Task: estimate the HSE06 result for Al-site Cu (CuAl) in sapphire (Al2O3) (charge 0, spin 1, about C3 symmetry, nucleus: O with 4 Al at 1.85 to 1.98 Å, 4.18 Å from the atom with the most spin, mean of 3 alike).
Answer: ¹⁷O A_iso -1.62 MHz, anisotropic ¹⁷O hyperfine coupling constant b (A∥ = a + 2b) -0.81 MHz, nuclear quadrupole coupling constant of ¹⁷O 2.36 MHz, quadrupolar asymmetry parameter η_Q 0.54, Voronoi spin population of the atom 0.008 electrons and l = 1 component of the spin population in the atom's PAW sphere 0.007 electrons

Task: estimate the transition-state theory on rev-vdW-DF2//r²SCAN+rVV10 result for the reaction MoCl5 → MoCl4* + Cl* at a full inhibitor layer of bis(dimethylamino)dimethylsilane (bound by SiMe2(NMe2)2 → SiC6H17N2* + ½ H2; 2.0 per nm²) on bare Mo(110) (1.54 nm² cell, gas at 10 Pa) (remark: not checked against measurements; from a constrained structure, not a true saddle; the inhibitors move aside, over an unknown barrier; with estimated vibrations).
Answer: log10 of the reaction probability per surface collision at 400 °C 0.0

Task: estimate the ωB97X-D3(BJ) result for gaseous PH2(SH)⁻ (doublet, anion of: (sulfanyl)phosphine).
Answer: ZPE correction 0.638 eV, smallest harmonic wavenumber 114 1/cm and ω_max (harmonic) 2745 1/cm

Q: What does PBEsol ΔSCF on r²SCAN+rVV10 geometries give for a surface Hf atom (bonded to 6 O, and to F of the adsorbate; 1.4 Å below the adsorbate-free surface's top heavy atom) beside intact adsorbed hexafluoroacetylacetone (enol) on amorphous HfO2 with 6.7 OH per nm² (coverage 0.84 per nm²) (remark: its lab check passed, but had no case like this; one small patch, and a learned potential made the glass; at best metastable, as a reacted form is lower; a bond of the surface opens; less sure for a transition metal in a compound)?
A: The ΔBE(Hf 4f7/2) vs. the substrate peak is 0.85 eV.

Task: estimate the r²SCAN result for sulfur on the carbon sublattice at the C core of a basal 90° Shockley partial in hexagonal SiC (space group P63mc, No. 186) (4H polytype, Burgers vector 1/3⟨1-100⟩, line along ⟨11-20⟩, glide plane (0001), core structure: glide set, with the double-period reconstruction, one defect per 12.3 Å of line) (remark: this method missed its lab check in Si; the clean core has a lower form, which was corrected for).
Answer: defect–dislocation binding energy at E_F = E_V + 0.48 eV, positive for attraction 0.95 eV and defect–dislocation binding energy at E_F = E_V + 2.4 eV, positive for attraction 3.27 eV

Q: What does r²SCAN+rVV10//rev-vdW-DF2 give for the decomposition of surface-bound CH2OH to surface-bound CH2 and OH on aluminum-terminated Al3Ta(110) (remark: not checked against measurements)?
A: The surface reaction energy ΔE, each adsorbate in its own cell is -1.40 eV.

Q: What does r²SCAN give for Al-site Ru (RuAl) in wurtzite AlN (charge +1)?
A: The distance of the ruthenium atom from its nominal lattice position is 0.17 Å.

Task: estimate the r²SCAN+rVV10 result for Au_3 supported on non-terminated Ge(100) with a p(2×2) buckled-dimer structure (lowest form found, unreacted with the surface) (remark: this method missed its lab check; may include a change of the surface itself; rests on an intact structure that is metastable against reacting with the surface).
Answer: energy gain per atom on clustering of isolated adatoms (positive if clustering is favourable) 0.16 eV, ΔE for detaching one adatom to infinite separation on the surface 0.30 eV, formation energy per metal atom (reference: bulk metal) 0.52 eV and cohesive energy per atom of the adsorbed cluster, including its bonding to the surface, vs. free atoms (positive = bound) 3.30 eV